Formula & Theory & Remark & Result \\
\hline
pseudomorphic Ru/Cu(100) & DFT (PBEsol) & the same calculation in r2SCAN+rVV10 missed its lab check on wetting & incremental formation energy per atom of layer 1 vs. unstrained bulk metal (negative values indicate wetting) 1.02 eV; differential formation energy per atom of monolayer 2 (reference: unstrained bulk metal) 0.42 eV; differential formation energy per atom of monolayer 3 (reference: unstrained bulk metal) 0.32 eV; change in surface energy on adding the first monolayer, relative to the bulk metal 2.57 J m-2; mean adatom binding energy in the first ML, gas-phase atom reference (positive = bound) 6.75 eV; energy change per atom on swapping the first monolayer with the substrate's outermost layer -0.24 eV \\
pseudomorphic Pd/Rh(111) & RPBE & the same calculation in r2SCAN+rVV10 missed its lab check on wetting; this method wrongly makes the bulk metal magnetic & incremental formation energy per atom of layer 1 vs. unstrained bulk metal (negative values indicate wetting) -0.24 eV; differential formation energy per atom of monolayer 2 (reference: unstrained bulk metal) 0.02 eV; differential formation energy per atom of monolayer 3 (reference: unstrained bulk metal) 0.04 eV; change in surface energy on adding the first monolayer, relative to the bulk metal -0.60 J m-2 \\